## SnWO4 (P213), (110) surface, ending in SnO over O
r²SCAN results
surface energy per unit area: 0.26 J m⁻²

## Al2CS(001) (I-42d), outermost layer a half layer of Al, subsurface CS
r²SCAN results
change in distance of the outermost Al atoms from the slab midplane on relaxation: -0.41 angstrom

## TlNdS2 (R-3m), N replacing S (N_S)
HSE06 results
remark: 4f levels left out
(0/1−) level relative to the valence band maximum: 0.00 eV
(0/1−) level's depth below the conduction band minimum: 2.16 eV

## ordered Sr0.5Ca0.5Se (P4/nmm), Se self-interstitial (Se_i), in the growth regime where the defect forms most readily
r2SCAN+rVV10 with HSE06 band edges results
defect formation energy ΔH_D,q (q = +2, E_F = E_V): 1.14 eV
defect formation energy ΔH_D,q (q = +1, E_F = E_V): 1.01 eV
defect formation energy ΔH_D,q (q = 0, E_F = E_V): 1.35 eV
defect formation energy ΔH_D,q (q = -2, E_F = E_V): 7.44 eV

## GaAs, C-B pair (C_As–B_Ga)
HSE06 results
remark: shallow levels aren't counted
only stable defect charge: -1 e

## Ba3Si2As4 (C2/c), Ge replacing As (Ge_As), 8f (0.25, 0.2, 0.29), growth conditions giving the lowest defect formation energy
r2SCAN+rVV10 with HSE06 band edges results
ΔH_f (E_F = E_VBM + E_g/2): 1.18 eV

## Fe5CoGe6(100) (P2/m), outermost layer a half layer of FeCo, subsurface FeGe3
r²SCAN results
μ_loc (topmost Fe atoms): 2.75 μB
μ_loc (topmost Co atoms): 1.51 μB

## PbB4O7 (Pmn21), O vacancy, site 2a at 0 0.76 0.39, in the growth that favours it most
r2SCAN with HSE06 band edges results
remark: further charges may be stable
ΔH_f (E_F = E_VBM + E_g/2): 1.74 eV